Within HSE06-D3(BJ)//r2SCAN+rVV10, the etch step F2(g) → F (on a further H) + F (on a further N), with the surface's N-H parted, which frees HF (the first reaction of F2 near the Si-N back bond of (*N)3SiF) on amorphous Si3N4 surface bearing 4.3 fluorine atoms and 4.3 NH groups per square nanometer (at a site with one N that starts bonded to Si at 1.74, Si at 1.77 and Si at 1.79 Å, 1.16 nm² cell) (remark: not checked against measurements; its edge-sharing tetrahedra may be unusually reactive; one patch of a glass that a learned potential made; one site of one small amorphous model; the surface is metastable, as it has a lower form) is found to have a ΔE (separated reactants → product) of -1.95 eV.

The reaction MoO2Cl2 → MoOCl* + O* + Cl* (in which further bonds part too) on bare ruthenium(0001) (1.01 nm² cell) was studied in optB88-vdW//r2SCAN+rVV10 (remark: r2SCAN+rVV10 missed its lab check on barriers; a higher saddle may lie on the way; the saddle may be that of another motion), where its ETS relative to the separated reactants equals -2.47 eV.

Ta((CH3)3CN)(N(CH3)2) adsorbed on Al-terminated Al3Ta(110) was studied in rev-vdW-DF2, where its shortest bond from adsorbate Ta to surface Ta equals 2.67 Å, its minimum adsorbate–surface Ta–Al distance equals 2.80 Å, its minimum adsorbate–surface N–Al distance equals 1.94 Å, its length of the C–C bond in the adsorbed state equals 1.54 Å, its maximum Ta–N bond distance in the adsorbate equals 2.17 Å and its maximum C–N bond distance in the adsorbate equals 1.48 Å.

Within r2SCAN+rVV10, the band of the symmetric C-H stretch of CH3 bonded to Si (3 modes per cell) at the reacting site after the step O-H* + SiMe3(NMe2) → O-SiMe3* + HNMe2 on hydroxylated alpha-Al2O3 (0001) carrying 15.3 × 10¹⁴ bridging OH/cm² (1.4 nm² cell) (remark: the product may have lower forms) is found to have a mean length of the bonds involved in the stretch of 1.095 Å and a k∥ (Cartesian, interatomic, along the bond) of 29.8 eV/Å².

perovskite SrTiO3 with 1 Ba for Sr in 4 formula units ((110) film at -2% biaxial strain, space group Pmm2) was studied in r2SCAN+rVV10 (remark: not checked against measurements; for one orientation of the dopants; its symmetry isn't settled), where its effective coordination number of Sr equals 11.8, its maximum displacement d_max of Sr from its ideal site equals 0.08 Å, its average Ti bond length equals 1.937 Å, its shortest Ti bond length equals 1.890 Å, its effective coordination number of Ti equals 5.8 and its maximum displacement d_max of Ti from its ideal site equals 0.10 Å.

a 5-atom Cu cluster on TiN(111), with a full layer of O in the places of the next N, and H on one O in three (lowest flat-lying form) was studied in r2SCAN+rVV10 (remark: an idealized termination; the flat form isn't level), where its d_min(Cu-Cu) in the cluster equals 2.27 Å, its shortest distance to a surface O atom equals 1.91 Å, its cluster net charge from Bader analysis equals 0.83 e, its total Hirshfeld spin moment of the cluster equals 0.0 μB and its cluster adhesion energy referenced to the unrelaxed gas-phase cluster in its supported shape (positive means bound) equals 3.54 eV.

Cleavage through a sheet of Be on Co sites in the (0001) plane of Co (P63/mmc) (4.78 Be per nm² or 1 per 4 primitive cells of the plane, neutral cell, cut between atomic planes 1.98 Å apart) was studied in r2SCAN+rVV10 on rescaled PBEsol geometries (remark: the same calculation in PBEsol missed its lab check), where its change in relaxed cleavage energy per beryllium atom (energy of segregation from the crystal to the cleaved surface, negative means embrittlement) equals -0.15 eV and its relative change in relaxed W_sep vs. the pure crystal equals -2.3 %.

Within r2SCAN, Rh replacing Si at the 90° Lomer dislocation in cubic Si (Fd-3m, no. 227) (Burgers vector 1/2⟨110⟩, line along ⟨110⟩, glide plane (001), core structure: 5/7 ring, one defect per 15.4 Å of line) (remark: the crystal between the cell's cores is strongly sheared) is found to have a nearest-neighbor distance of Rh at the dislocation core, charge state -1 of 2.24 Å, a net atomic charge of Rh at the dislocation core from Löwdin population analysis, charge state -1 of 0.17 e, a distance of the lowest-energy site from the dislocation core centre, charge state -1 of 4.7 Å and a Voronoi excess volume, before segregation, of its most favourable core site at charge -1 of 1.9 %.

the Σ57 (227)[1-10] symmetric tilt grain boundary in CsCl-type RhAl was studied in RPBE (remark: not checked against measurements), where its grain boundary energy equals 1.317 J m-2.

Within B2GP-PLYP-D3(BJ)//ωB97X-D3(BJ), AuH(g) + e⁻ → Au⁻(g) + H(g) (remark: not checked against measurements) is found to have a thermodynamic threshold (T = 0 K) of 0.81 eV.

substitutional Si on the Al site at the 180° domain wall lying in the (11-20) plane of wurtzite AlN (the armchair inversion boundary, charge +1, one defect per 107 Å² of wall, wall moving held flat) was studied in HSE06 on r2SCAN+rVV10 geometries (remark: not checked against measurements), where its activation energy for motion of an equal area of pristine domain wall equals 2.017 eV.

Within PBEsol, interstitial B in B31 NiSi (in the lowest form on its migration path) (remark: a rival form or path lies close; not checked against measurements) is found to have a lowest principal elastic dipole moment (positive sign: defect expands the lattice) of 4.1 eV, an intermediate eigenvalue of the elastic dipole tensor (positive for lattice expansion) of 7.8 eV and a P1 (elastic dipole principal values ordered P1 ≥ P2 ≥ P3, positive for dilatation of the crystal) of 8.8 eV.

The removal of one surface atom as GaBr3(g) on initially bare amorphous InGaZnO4, after adsorbing 12.0 HBr per nm² (1.16 nm² cell) was studied in rev-vdW-DF2//r2SCAN+rVV10 (remark: not checked against measurements; a rebuilt layer, which a real surface needn't reach; an upper bound; one patch of a glass that a learned potential made), where its minimum removal energy over the sites sampled, any ligands coming from the surface equals 2.08 eV.

CNH2* on Cu(111) was studied in r2SCAN+rVV10//rev-vdW-DF2 (remark: the same calculation in rev-vdW-DF2 missed its lab check), where its formation energy (gas-phase references: CH4, NH3, H2) equals 2.45 eV.

Within r2SCAN + spin-orbit coupling, hexagonal Ti3SiC2 (P6_3/mmc, no. 194) (remark: not checked against measurements) is found to have a Sharvin conductance per unit area through the (0001) plane of 0.451 ×10¹⁵ S/m², a Sharvin conductance per unit area through the (10-10) plane of 0.465 ×10¹⁵ S/m², a Sharvin conductance per unit area through the (11-20) plane of 0.468 ×10¹⁵ S/m², a Sharvin conductance per unit area through the (10-11) plane of 0.474 ×10¹⁵ S/m² and a direction-averaged specific Sharvin conductance of 0.488 ×10¹⁵ S/m².

Li on Mg's site in MgO (Fm-3m) (with the pure elements as reservoirs) was studied in r2SCAN with HSE06 band edges (remark: not checked against measurements), where its formation energy with the Fermi level at midgap equals 1.60 eV and its lowest-formation-energy charge state at midgap equals -1 e.